DFT results

Fe5Si (space group P-3m1), (10-10) surface, 10.2 Å film by EV93 => D(E) averaged from about 0.2 eV below to about 0.2 eV above E_F 0.816 states/eV per atom, spin polarization near the Fermi level -31.02 %, largest on-site spin moment 2.699 μ_B
SnGe3 (tin germanide) (space group R3m, No. 160), phosphorus substitutional on germanium (next to 4 Ge), 16.7% P-doped by LDA => D(E) averaged from about 0.4 eV below to about 0.4 eV above E_F 0.181 states/eV per atom
V2ZnN (space group R-3m), (11-20) surface, 8.6 Å film by LDA => D(E) averaged from about 0.2 eV below to about 0.2 eV above E_F 0.751 states/eV per atom
sodium nickel oxide (space group P21/c, No. 14), (0 1 0) slab, thickness t = 7.5 Å by r2SCAN+rVV10 => D(E) averaged from about 0.2 eV below to about 0.2 eV above E_F 0.259 states/eV per atom, spin polarization near the Fermi level 99.83 %, largest on-site spin moment 1.498 μ_B
4H-tin disulfide, scandium substitutional on tin, 1 of 8 replaced by LDA (remark: doubtful: it includes the strain energy of another functional's geometry) => ΔE_sub -2.36 eV
kotulskite (palladium monotelluride) (space group P63/mmc, No. 194), sodium substitutional on palladium, 1 of 16 replaced by r2SCAN => cell length a 4.191 Å, c lattice constant 5.808 Å, average distance from the dopant site to its 8 nearest neighbors 2.954 Å, ΔV_atom/V_atom 1.660 %
CaCuBi intermetallic (space group Pnma, No. 62) by SevenNet-0 (machine-learned potential) => incompressibility 44 GPa
Hg2 Mg1 S1 Se5 Zn3 (space group Cm, No. 8) by PBEsol => orientationally averaged effective hole mass (harmonic average) 0.177 m0, mixing energy relative to Hg2Zn4SSe5 and Hg2Mg4SSe5 in the Cm structure 1.525 meV/atom
SrMgGaGe2 (strontium magnesium gallium germanide) (space group I-4m2, No. 119), (1 0 0) slab, thickness t = 4.3 Å by HSE12s (remark: doubtful: it includes the strain energy of another functional's geometry) => surface energy σ 0.78 J m⁻²
Ga2 S1 Te1, silicon substitutional on gallium (next to 1 Ga, 1 S and 2 Te) in a sheet, 1 of 16 replaced by r2SCAN+SOC (remark: doubtful: it includes the strain energy of another functional's geometry) => ΔE_sub 1.62 eV
Ni3AuSn6 intermetallic (space group C2/m, No. 12) by HSE06 => D(E) averaged from about 0.4 eV below to about 0.4 eV above E_F 0.305 states/eV per atom
Hf1 Pt3 S3 Se5 (space group Cm, No. 8), neutral platinum-site vacancy (site 2 of 3), 24-atom cell, chemical potentials of the pure elements by MS0 (remark: doubtful: it includes the strain energy of another functional's geometry) => formation energy E_f 3.64 eV
Nb4Ru5Ni intermetallic (space group C2/m, No. 12) by r2SCAN => cell length a 14.30 Å, b lattice parameter 4.220 Å, c lattice constant 5.339 Å, calculated density 10.27 g/cm^3, mean nearest-neighbour distance 2.611 Å, conventional-cell β 110.1 degrees
NiAs-type IrSn, manganese substitutional on iridium, 5.56% Mn-doped by PBEsol => D(E) averaged from about 0.4 eV below to about 0.4 eV above E_F 0.478 states/eV per atom, spin polarization near the Fermi level -7.65 %, net μ_spin per cell 3.489 μ_B, largest on-site spin moment 3.368 μ_B
ScZr5Zn4 (space group P4/mmm), (110) surface, 9.2 Å film by r2SCAN => D(E) averaged from about 0.2 eV below to about 0.2 eV above E_F 0.951 states/eV per atom
CaMg4Sn3 intermetallic (space group P4/mmm, No. 123) by AM05 (remark: doubtful: it includes the strain energy of another functional's geometry) => E_f -0.25 eV per atom
LaRhSn2 intermetallic (space group Cmcm, No. 63), (0 0 1) slab, thickness t = 6.9 Å by HSE12 (remark: doubtful: it includes the strain energy of another functional's geometry) => surface energy σ 1.08 J m⁻²
InAlS2 (indium aluminum sulfide) (space group I4/mcm, No. 140), (1 0 0) slab, thickness t = 3.9 Å by r2SCAN+D4 => computed minimum direct band gap 0.777 eV
MnRhAsO (space group P4/nmm), Cl substituting for O, 1 in 8 by PBEsol+DMFT => maximum PM-phase persistent d-shell moment 4.700 μ_B, largest instantaneous d-shell magnetic moment 4.730 μ_B
MgCd3Se4 (magnesium cadmium selenide) (space group P3m1, No. 156), neutral cadmium-site vacancy (site 3 of 3), 32-atom cell, chemical potentials of the pure elements by r2SCAN => formation energy E_f 4.01 eV
Br1 Cl5 Mn1 Rb2 (space group I4mm, No. 107), neutral chlorine antisite on the bromine site, 36 atoms per supercell by PBEsol+DMFT => maximum PM-phase persistent d-shell moment 3.280 μ_B, largest instantaneous d-shell magnetic moment 3.489 μ_B
W2Ir3Zn intermetallic (space group P4/mmm, No. 123), gallium substitutional on zinc, 1 of 4 replaced by PBEsol => ΔE_sub -0.50 eV
Pd2CuIn4 intermetallic (space group R-3m, No. 166), (10-11) slab, thickness t = 7.3 Å by r2SCAN+SOC (remark: doubtful: it includes the strain energy of another functional's geometry) => surface energy σ 0.75 J m⁻²
Pd2Au (space group I4/mmm), neutral B interstitial, 27-atom cell, Pd-rich by HSE06 (remark: doubtful: it includes the strain energy of another functional's geometry) => formation energy E_f -1.37 eV